Calculated properties

diffusion of the pair of substitutional S and a vacancy on Si sites along the coincidence interface of tetragonal MoSi2(110) with Ta-terminated WC-type TaN(0001), 4:9 lattice match, 0.1° rotation, strains of 2.8% and 2.5% in TaN by RPBE (remark: the same calculation in r2SCAN missed its lab check; an idealized interface) → segregation energy relative to the same defect in bulk MoSi<sub>2</sub> (negative = favourable) -1.94 eV
diffusion of the Si vacancy along the (211) twin boundary in C11b MoSi2 by PBEsol (remark: not checked against measurements) → segregation energy relative to the same defect in bulk MoSi<sub>2</sub> (negative = favourable) -0.86 eV